Calculated properties

Within r2SCAN, La3PdAg (P-1) is found to have a formation energy per atom of -0.40 eV/atom.